First-principles data

crystal & space group & system & method & remark & surface formation energy [J/m²] & experiment \\
\hline
AlB2-type YB2 & P6/mmm & (11-20) surface, 11.5 Å film & r2SCAN & doubtful: it includes the strain energy of another functional's geometry & 2.1 & - \\
monoclinic GeSi$_{3}$Ti$_{2}$ (1 0 0) & C2 & 6.4 Å thick layer & r2SCAN & - & 1.8 & - \\
Nb (0 0 1) & - & 4.9 Å thick layer & LDA & - & 2.6 & Nb (Im-3m): mean surface energy 2.1 J/m² (high temperature, near melting point) \\
orthorhombic N$_{2}$TiVW$_{2}$ (1 0 0) & Imm2 & 6.3 Å thick layer & PBE & - & 1.9 & - \\